Simulation summary

ferroelectric lithium tantalate, (11-20) plane strained biaxially by -1.2% / HSE06@PBE / theoretical min. direct gap: 5.735 eV; vs observed: unstrained LiTaO3 (R3c): smallest direct gap 4.9 eV (298 K)